Calculated properties

crystal  symmetry  case  functional  remark  hole effective mass mh* harmonically averaged over directions [mₑ]
tetragonal ordered Rb0.5K0.5Br0.5I0.5  P4/mmm, tetragonal  +1.2% biaxial strain in the (001) plane  PBE+D3  -  1.512
Ga3AlPAs3  Cm  +1.6% biaxial strain in the (010) plane  PBEsol+D3  -  0.134
trigonal MgGe2SiO5  P3m1, trigonal  -  r2SCAN+rVV10  doubtful: the gap is so narrow that the bands may be inverted  1.894
Lu4Ti3O12  R-3  -3% biaxial strain in the (0001) plane  mBJ  doubtful  2.406